Simulation summary

Compound & Space group & Method & Result \\
\hline
Cs$_2$LiPuI$_6$ & C2/m & r²SCAN+rVV10 & Pu spin moment magnitude (with SOC) 4.74 Bohr magnetons \\
(O$_2$)SnF$_5$ & C2 & r²SCAN+rVV10 & O spin moment magnitude (with SOC) 0.29 Bohr magnetons; total spin moment M$_{spin}$ with spin–orbit coupling (SOC) 1.00 μB per formula unit \\
W$_6$Mo$_5$Fe & P-1 & r2SCAN meta-GGA & Fe spin moment magnitude (with SOC) 2.84 Bohr magnetons \\
Fe$_2$Sb$_3$Te & Pm & r2SCAN meta-GGA & Fe spin moment magnitude (with SOC) 1.67 Bohr magnetons \\
AgMnUSe4 & Imma & r2SCAN meta-GGA & Mn spin moment magnitude (with SOC) 4.11 Bohr magnetons; U spin moment magnitude (with SOC) 1.71 Bohr magnetons; total spin moment M$_{spin}$ with spin–orbit coupling (SOC) 5.93 μB per formula unit \\
Co6RhPt & P4/mmm & r2SCAN meta-GGA & Co spin moment magnitude (with SOC) 2.11 Bohr magnetons; Rh spin moment magnitude (with SOC) 0.82 Bohr magnetons; Pt spin moment magnitude (with SOC) 0.37 Bohr magnetons; total spin moment M$_{spin}$ with spin–orbit coupling (SOC) 13.18 μB per formula unit \\
KLiMnI$_4$ & I-4 & r²SCAN+U+rVV10 & Mn spin moment magnitude (with SOC) 4.56 Bohr magnetons \\
Ba3SnN & Pm-3m & r²SCAN+rVV10 & Sn spin moment magnitude (with SOC) 0.20 Bohr magnetons; N spin moment magnitude (with SOC) 0.31 Bohr magnetons; total spin moment M$_{spin}$ with spin–orbit coupling (SOC) 0.68 μB per formula unit \\
FeNiIr2 & I4/mmm & r2SCAN meta-GGA & Fe spin moment magnitude (with SOC) 3.08 Bohr magnetons; Ni spin moment magnitude (with SOC) 0.80 Bohr magnetons \\
Ca$_3$AcTi$_4$O$_{12}$ & Pm & r²SCAN+U & Ti spin moment magnitude (with SOC) 0.19 Bohr magnetons; total spin moment M$_{spin}$ with spin–orbit coupling (SOC) 1.00 μB per formula unit \\
K3NaNp2Se6 & C2/m & r²SCAN+rVV10 & Np spin moment magnitude (with SOC) 2.88 Bohr magnetons \\
CoPt$_3$ & Cmmm & r2SCAN meta-GGA & Co spin moment magnitude (with SOC) 2.26 Bohr magnetons; Pt spin moment magnitude (with SOC) 0.31 Bohr magnetons; total spin moment M$_{spin}$ with spin–orbit coupling (SOC) 3.04 μB per formula unit \\
CoIrAl2 & P4/mmm & r2SCAN meta-GGA & Co spin moment magnitude (with SOC) 1.00 Bohr magnetons \\
Li3Pa2US6 & No. 12 & r2SCAN meta-GGA & Pa spin moment magnitude (with SOC) 1.09 Bohr magnetons; U spin moment magnitude (with SOC) 2.32 Bohr magnetons \\
K$_3$CePu$_3$Se$_8$ & R-3m & r²SCAN+rVV10 & Ce spin moment magnitude (with SOC) 0.65 Bohr magnetons; Pu spin moment magnitude (with SOC) 4.52 Bohr magnetons; total spin moment M$_{spin}$ with spin–orbit coupling (SOC) 14.56 μB per formula unit \\
Ag$_3$MoI$_2$Br$_6$ & C2/m & r²SCAN+U+rVV10 & Mo spin moment magnitude (with SOC) 2.20 Bohr magnetons; I spin moment magnitude (with SOC) 0.15 Bohr magnetons; total spin moment M$_{spin}$ with spin–orbit coupling (SOC) 1.74 μB per formula unit \\